1. GaN, defect pair of a Be dopant on a Ga site and a F interstitial defect, charge -1, spin 1/2, about Cs symmetry, nucleus: N with 4 Ga at 1.92 to 1.97 Å, 2.64 Å from the atom with the most spin: DD-PBE0 on HSE06 geometries ¹⁴N isotropic hyperfine coupling constant 17.1 MHz, ¹⁴N dipolar HFCC A_dip (A∥ = A_iso + 2A_dip) 4.19 MHz, ¹⁴N nuclear quadrupole coupling constant -0.41 MHz, spin-up minus spin-down electron count in the atom's Voronoi cell 0.077 electrons